First-principles data

* SrMgLaIn [F-43m], (110) surface, 14.0 Å film: hybrid DFT (HSE06) density of states within about 0.2 eV of the Fermi level 0.500 states/eV per atom
* Sr2AgGa intermetallic [Amm2], (010) face, 9.1 Å film: r2SCAN+SOC (remark: doubtful) density of states within about 0.2 eV of the Fermi level 0.736 states/eV per atom
* BaZn2AlSn [I4mm]: rMS-RPBEl density of states within about 0.2 eV of the Fermi level 0.339 states/eV per atom
* Sc6Zr2Ag intermetallic [P-62m], (10-10) face, 14.6 Å film: DFT-PBEsol density of states within about 0.2 eV of the Fermi level 1.461 states/eV per atom
* Hf2AsP (11-20) surface [R3m], 10.9 Å film: mBEEF density of states within about 0.2 eV of the Fermi level 0.453 states/eV per atom
* FeAl [Imma], (001) surface, 12.3 Å film: DFT-PBEsol density of states within about 0.2 eV of the Fermi level 0.899 states/eV per atom, spin polarisation near the Fermi level -40.41 %, largest spin moment on one atom 2.127 μB
* Mg3Pd4Al2 intermetallic [P-3m1], (10-10) face, 11.3 Å film: HSE03 density of states within about 0.2 eV of the Fermi level 0.304 states/eV per atom
* CaLa2Ru intermetallic [C2/m], (100) face, 18.8 Å film: DFT (r2SCAN) density of states within about 0.2 eV of the Fermi level 0.744 states/eV per atom
* Y3AsS2 (11-20) surface [P-3m1], 3.9 Å film: HSE12 (remark: doubtful) density of states within about 0.2 eV of the Fermi level 0.489 states/eV per atom
* BaSrPt2Ga2 intermetallic [P-3m1], (11-20) face, 10.9 Å film: DFT (r2SCAN) density of states within about 0.2 eV of the Fermi level 0.517 states/eV per atom
* Ir5Rh intermetallic [Amm2], (110) face, 6.9 Å film: hybrid DFT (HSE06) density of states within about 0.2 eV of the Fermi level 0.774 states/eV per atom
* CaPd2In7 intermetallic [I4/mmm], (100) face, 9.2 Å film: HSE12 (remark: doubtful) density of states within about 0.2 eV of the Fermi level 0.507 states/eV per atom
* BaSr2Zn intermetallic [P4/mmm]: DFT (r2SCAN) density of states within about 0.2 eV of the Fermi level 1.100 states/eV per atom, mean Fermi velocity 3.247 10⁵ m/s
* iridium nickel germanide Ir2NiGe4 [C2/m]: DFT-PBEsol density of states within about 0.2 eV of the Fermi level 0.360 states/eV per atom, shear modulus (Hill average) 53.66 GPa, Young's modulus (Hill average) 141.3 GPa, Poisson's ratio (Hill average) 0.317, longitudinal speed of sound in a polycrystal 4.332 km/s, transverse speed of sound in a polycrystal 2.244 km/s
* In5PAs4 [I4/mmm], (100) surface, 7.9 Å film: DFT (r2SCAN) (remark: doubtful) density of states within about 0.2 eV of the Fermi level 0.411 states/eV per atom
* BaSrPdAl [R3m], (11-20) surface, 4.4 Å film: DFT-PBEsol (remark: doubtful) density of states within about 0.2 eV of the Fermi level 0.960 states/eV per atom
* Nb5Au intermetallic [Cmmm], (100) face, 9.2 Å film: DFT (LDA) density of states within about 0.2 eV of the Fermi level 1.178 states/eV per atom
* tantalum gallium aluminum carbide Ta4GaAlC2 [P-6m2]: hybrid DFT (HSE06) density of states within about 0.2 eV of the Fermi level 0.286 states/eV per atom
* FeCo3Pd2 [P-3m1], (10-10) surface, 6.8 Å film: DFT (r2SCAN) density of states within about 0.2 eV of the Fermi level 0.709 states/eV per atom, spin polarisation near the Fermi level -65.02 %, largest spin moment on one atom 3.013 μB
* iron germanide Fe2Ge, slab model of the (110) surface, about 11 Å thick, with Mn for the outermost Fe: DFT (LDA) density of states within about 0.2 eV of the Fermi level 1.029 states/eV per atom, spin polarisation near the Fermi level 3.59 %, largest spin moment on one atom 2.118 μB
* La2Rh2Ga [Cmce]: DFT (r2SCAN) density of states within about 0.2 eV of the Fermi level 0.797 states/eV per atom
* BaIrRh2In4 [R-3m], (10-10) surface, 6.5 Å film: TM density of states within about 0.2 eV of the Fermi level 0.722 states/eV per atom
* MgLaPd intermetallic [P-62m], (10-10) face, 6.6 Å film: DFT-PBEsol density of states within about 0.2 eV of the Fermi level 0.864 states/eV per atom
* Mg3Sc4Al intermetallic [P4/mmm], (110) face, 7.4 Å film: vdW-DF2 density of states within about 0.2 eV of the Fermi level 1.354 states/eV per atom